Q: What does r2SCAN+rVV10 give for Mo(NMe2)4 adsorbed on amorphous SiO2 with 2.1 OSiMe3 and 2.1 OH per nm² (coverage 0.69 per nm², intact) (remark: one small patch, and a learned potential made the glass; the surface is metastable, as it has a lower form)?
A: The shortest adsorbate-surface N(ads)···H(surf) contact (non-bonded) is 2.39 angstrom.

Q: What does r2SCAN+rVV10 give for pyridine adsorbed on AlN(0001), with NH2 on three in four of the top Al atoms and NH3 on the rest (coverage 1.00 per nm², intact) (remark: the slab has an unscreened polarization field)?
A: The shortest adsorbate-surface N(ads)···H(surf) contact (non-bonded) is 2.68 angstrom.